{"formula": "Hf3Ta2Ga3", "sg": "P63/mcm", "xc": "r²SCAN+SOC", "density of states within about 0.4 eV of the Fermi level [states/eV per atom]": 0.505}
{"formula": "Al₄CuNi₂Pt", "sg": "P4mm", "xc": "HSE03", "density of states within about 0.2 eV of the Fermi level [states/eV per atom]": 0.260}
{"formula": "hexagonal delafossite CuO₂Y", "case": "(11-20) surface plane, thickness t = 3.5 Å", "xc": "HISS", "theoretical band gap [eV]": 4.37, "measured": "bulk CuO2Y (phase not stated): optical gap = 3.5 eV"}
{"formula": "CdMgSSe", "sg": "Pm", "case": "(010) surface plane, thickness t = 14.6 Å", "xc": "HSE12", "remark": "doubtful: it includes the strain energy of another functional's geometry", "surface energy [J/m²]": 0.45}
{"formula": "Cu₂La₃Sn₂", "sg": "Immm", "case": "(100) surface plane, thickness t = 6.6 Å", "xc": "r²SCAN+D3(BJ)-ATM", "work function [eV]": 3.54}
{"formula": "zirconium(IV) nitride (Zr₃N₄)", "sg": "R-3m", "case": "(11-20) surface plane, thickness t = 5.1 Å", "xc": "HSE06 hybrid DFT", "mean distance to the nearest neighbour [Å]": 2.072, "distance between the film's outermost nuclei [Å]": 3.866, "shortest distance between two atoms [Å]": 1.985}
{"formula": "B₄ScY", "sg": "P6/mmm", "case": "Ca_Y, 1/9 substitution", "xc": "rev-vdW-DF2", "remark": "doubtful: it includes the strain energy of another functional's geometry", "substitution energy [eV]": 1.34}
{"formula": "Ag₃Pt₂Sc₃", "sg": "P-62m", "xc": "SevenNet-l3i5 (machine-learned potential)", "bulk modulus [GPa]": 105}
{"formula": "HfFePtAl", "sg": "F-43m", "case": "(110) surface, 10.9 Å film", "xc": "DFT (PBEsol)", "remark": "doubtful", "net moment [μB per atom]": 0.09}
{"formula": "Han purple (BaCuSi₂O₆)", "sg": "I4/mmm", "case": "Cu_Si⁰, supercell size: 40 atoms", "xc": "r2SCAN meta-GGA", "net spin moment of the cell [μB]": 2.95, "largest spin moment on one atom [μB]": 0.682}
{"formula": "KTlCdSnTe4", "sg": "I222", "xc": "r²SCAN+SOC", "energy of formation [eV per atom]": -0.58}
{"formula": "GaNb₃Ru₄", "sg": "R-3m", "case": "V_Nb⁰ (14-fold site), 32-atom simulation cell, with respect to the elemental phases", "xc": "HSE06 hybrid DFT", "remark": "doubtful: it includes the strain energy of another functional's geometry", "defect formation energy [eV]": 0.92}
{"formula": "Al₂NiRu₂", "sg": "I4mm", "case": "V_Al⁰ (8-fold site), 25-atom simulation cell, with respect to the elemental phases", "xc": "DFT (PBEsol)", "defect formation energy [eV]": 3.89}
{"formula": "Ca₂CuGe₃Ni₄", "sg": "P-4m2", "xc": "rMS-RPBEl", "density of states within about 0.4 eV of the Fermi level [states/eV per atom]": 0.629}
{"formula": "Ni₆Sb", "sg": "P4/mmm", "case": "Co_Ni (site 2 of 3), 1/24 substitution", "xc": "DFT (PBEsol)", "substitution energy [eV]": -0.03}
{"formula": "IrCo", "sg": "Pnma", "case": "(010) surface, 8.4 Å film", "xc": "HISS", "work function [eV]": 4.93}